DFT (r2SCAN) run on LaNiRhGa2 in P4/nmm finished: electrons per atom (filled shells, La 5d) = 2.1, band centre from the Fermi level (filled shells, La 5d) = -2.71 eV, electrons per atom (filled shells, La 4f) = 0.2, band centre from the Fermi level (filled shells, La 4f) = -1.75 eV, electrons per atom (filled shells, Ni 3d) = 8.9, band centre from the Fermi level (filled shells, Ni 3d) = -1.77 eV